Simulation summary

1. one additional F atom incorporated in an amorphous Al60Ti40 matrix, avg. across cells: r2SCAN meta-GGA (remark: not checked against measurements; the chain of hops may not join up in DFT; a learned potential made the glass) zero-point correction to the activation energy of permeation (from F2 gas) 0.00 eV, zero-point correction to the activation energy of diffusion -0.03 eV